Ag7Cu2 [R-3, #148], neutral Cu_i, Cu-rich case, periodic cell with 36 atoms by r2SCAN meta-GGA => energy of formation 1.35 eV